{"formula": "In1 Pt2 Tb1", "sg": "P6_3/mmc, No. 194", "xc": "r2SCAN", "principal component of the electric field gradient at the indium site [×10²¹ V/m²]": 15.8, "η of the EFG at In": 0.00, "absolute value of eQV_zz/h at the indium nucleus [MHz]": 296, "highest NQR transition frequency for In [MHz]": 49.3}
{"formula": "Al1 C1 Fe1 Y2", "sg": "P4/mmm, No. 123", "xc": "r2SCAN", "principal component of the electric field gradient at the yttrium site [×10²¹ V/m²]": -14.3, "η of the EFG at Y": 0.35, "principal component of the electric field gradient at the iron site [×10²¹ V/m²]": -10.0, "η of the EFG at Fe": 0.00, "principal component of the electric field gradient at the aluminum site [×10²¹ V/m²]": 0.19, "η of the EFG at Al": 0.00}
{"formula": "Sr2SnBiAs", "sg": "P21/m", "xc": "r2SCAN+rVV10", "principal component of the electric field gradient at the tin site [×10²¹ V/m²]": -12.7, "η of the EFG at Sn": 0.24, "principal component of the electric field gradient at the bismuth site [×10²¹ V/m²]": -78.2, "η of the EFG at Bi": 0.17, "absolute value of eQV_zz/h at the bismuth nucleus [MHz]": 797, "highest NQR transition frequency for Bi [MHz]": 133}
{"formula": "Ag3 Ga8 Mg2", "sg": "C2/m, No. 12", "xc": "r2SCAN", "principal component of the electric field gradient at the magnesium site [×10²¹ V/m²]": 1.63, "η of the EFG at Mg": 0.45, "absolute value of eQV_zz/h at the magnesium nucleus [MHz]": 7.84, "highest NQR transition frequency for Mg [MHz]": 2.27}